First-principles data

1. A15 Nb<sub>3</sub>Pt, substitutional Ta impurity at the Pt site, 1 of 8 replaced: hybrid DFT (HSE06) mean density of states in a window of roughly ±0.4 eV centred on E<sub>F</sub> 0.736 states/eV per atom
2. WMnPd<sub>14</sub> intermetallic (P4/mmm), neutral Pd vacancy (site 2 of 5), calculated in a cell of 32 atoms: HSE12 mean density of states in a window of roughly ±0.4 eV centred on E<sub>F</sub> 0.515 states/eV per atom, spin polarisation near the Fermi level -28.39 %, total magnetic moment per cell 10.23 μ_B, maximum local spin moment 4.509 μ_B
3. MnFe<sub>5</sub>PdNi<sub>3</sub> intermetallic (P4mm): WC mean density of states in a window of roughly ±0.4 eV centred on E<sub>F</sub> 0.911 states/eV per atom, spin polarisation near the Fermi level -40.42 %, maximum local spin moment 3.005 μ_B
4. HfV<sub>8</sub>W<sub>3</sub> intermetallic (P3m1), neutral antisite Hf on the vanadium sublattice (site 1 of 4), calculated in a cell of 36 atoms: r2SCAN+rVV10 mean density of states in a window of roughly ±0.4 eV centred on E<sub>F</sub> 0.662 states/eV per atom
5. MnFe<sub>3</sub>Si<sub>8</sub> (manganese iron silicide) (P4/mmm): optB86b-vdW mean density of states in a window of roughly ±0.4 eV centred on E<sub>F</sub> 0.467 states/eV per atom, spin polarisation near the Fermi level -6.05 %, maximum local spin moment 0.278 μ_B
6. Zr3IrRhAuZn3 (P3), In substituting for Ir, 1 in 6: hybrid DFT (HSE06) mean density of states in a window of roughly ±0.4 eV centred on E<sub>F</sub> 0.493 states/eV per atom
7. cubic ScN, substitutional Sb impurity at the Sc site, 1 of 16 replaced: DFT (r2SCAN) mean density of states in a window of roughly ±0.4 eV centred on E<sub>F</sub> 0.171 states/eV per atom
8. ordered TiV<sub>4</sub>Ge<sub>0.5</sub>Si<sub>2.5</sub> (P1), neutral antisite Ti on the vanadium sublattice (site 4 of 4), calculated in a cell of 32 atoms: DFT (r2SCAN) mean density of states in a window of roughly ±0.4 eV centred on E<sub>F</sub> 0.750 states/eV per atom
9. NbMo7 (R-3m): optB88-vdW mean density of states in a window of roughly ±0.4 eV centred on E<sub>F</sub> 0.575 states/eV per atom
10. GaAlNAs (Cm), substitutional Sn impurity at the Ga site (next to 3 N), 1 of 9 replaced: DFT (PBEsol) mean density of states in a window of roughly ±0.4 eV centred on E<sub>F</sub> 0.121 states/eV per atom
11. Mg3TiTa3N8 (R-3m): hybrid DFT (HSE06) mean density of states in a window of roughly ±0.4 eV centred on E<sub>F</sub> 0.146 states/eV per atom
12. Hf<sub>2</sub>TiSe<sub>3</sub>Te<sub>3</sub> (P3m1), neutral Te vacancy (site 1 of 3), calculated in a cell of 36 atoms: HSE06+D3(BJ) mean density of states in a window of roughly ±0.4 eV centred on E<sub>F</sub> 0.219 states/eV per atom
13. Zr<sub>6</sub>CoAs<sub>2</sub> (zirconium cobalt arsenide) (P31m), neutral native Zr interstitial, calculated in a cell of 27 atoms: r2SCAN+rVV10 mean density of states in a window of roughly ±0.4 eV centred on E<sub>F</sub> 0.779 states/eV per atom
14. Ta2PtCoCu2Al2 (P-4m2): BLYP mean density of states in a window of roughly ±0.4 eV centred on E<sub>F</sub> 0.374 states/eV per atom
15. C15 TaV2 (Fd-3m), Sc substituting for Ta, 25% Sc: DFT (r2SCAN) mean density of states in a window of roughly ±0.4 eV centred on E<sub>F</sub> 1.526 states/eV per atom
16. MnFe<sub>3</sub>Co intermetallic (Cm): HSEsol mean density of states in a window of roughly ±0.4 eV centred on E<sub>F</sub> 0.417 states/eV per atom, spin polarisation near the Fermi level -51.05 %, maximum local spin moment 3.361 μ_B